{"formula": "reaction Ru(cyclo[C(CHCH3)CHCHCHCH])(dmpd)* → Ru(dmpd)* + cyclo[C(CHCH3)CHCHCHCH]* on Ru(10-11)", "case": "dmpd: 2,4-dimethylpentadienyl", "xc": "rev-vdW-DF2", "remark": "the barrier may be too low, as DFT didn't follow the whole path; the saddle is mainly another motion than the bond's breaking", "Ru-C bond length in the transition state (breaking bond) [Å]": 2.52, "ν‡ (magnitude of the imaginary frequency, fixed slab) [cm⁻¹]": 106, "q_Bader(ads) at the TS [e]": -1.14, "ΔE_ZPE‡ for the forward reaction [eV]": -0.12}